DFT results

- LaRhZn2 [R-3m], no spin: r2SCAN bulk modulus 94 GPa
- TaReCoGe [F-43m, no. 216]: r2SCAN bulk modulus 238 GPa